Compound & Space group & Functional & Remark & Result \\
\hline
TlTeI3 & P2_1/c & HSEsol & - & theoretical Eg 1.63 eV \\
ThCu4Au & F-43m & DFT-r2SCAN & - & λ⟨ω²⟩ (r2SCAN) 74 meV²; logarithmic moment ω_log of the Eliashberg spectral function at the r2SCAN level 12.2 meV \\
CdSbSe2Cl & C2/m & r²SCAN+rVV10 & - & theoretical Eg 1.47 eV \\
Ca2ScRuO6 & P2_1/c & r²SCAN, with HSE06's ε∞ & - & highest zone-centre phonon wavenumber with the longitudinal-optical (LO) correction 770 cm-1 \\
Y5Se7 & C2/m & Meep, on r²SCAN+rVV10 & - & contrast for dense lines and spaces on the mask 96.9 %; mask-induced best-focus difference between two pitches 5.9 nm \\
MgFeCrO4 & Imma & DFT-HSE06 & - & MFP below which phonons contribute 50% of κ_lat at 300 K (HSE06, BTE) 180.6 nm; four-phonon scattering fraction for heat-carrying phonons at 300 K (BTE, HSE06) 3.1 % \\
BiMnVO5 & P-1 & r²SCAN+U & without LO-TO splitting & highest phonon wavenumber at q = 0 (without LO–TO splitting) 867 cm-1 \\
Bi3Te2S2 & C2/m & G0W0@r²SCAN & - & G0W0 electron lifetime at 2 eV 5.1 fs; G₀W₀ IMFP for 2 eV electrons 2.0 nm; G₀W₀ IMFP for 5 eV electrons 1.6 nm; hot-hole lifetime at 2 eV (G0W0) 15.7 fs; inelastic mean free path (IMFP) of 2 eV holes from G₀W₀ 4.3 nm \\
half-Heusler HfCoBi & - & r²SCAN+rVV10 & - & rigidity modulus 76 GPa; Young's modulus E 193 GPa \\
ScAlGe(130) slab & Cmcm & DFT-r2SCAN & - & vacuum work function 4.15 eV \\
Al3Bi2Te & I4/mmm & Meep, on r²SCAN & - & wire-grid polarization extinction ratio (PER) at 193 nm 12.3 dB; wire grid polariser transmission at 193 nm 30 % \\
La3CoZn & Pmc21 & DFT-r2SCAN & - & V/N 26.8 A^3/atom \\